{"formula": "RuCu3", "sg": "I4/mmm", "xc": "DFT (r2SCAN)", "enthalpy of formation [eV/atom]": 0.30}
{"formula": "Hf2TiN", "sg": "Immm", "xc": "r2SCAN+SOC", "enthalpy of formation [eV/atom]": -1.03}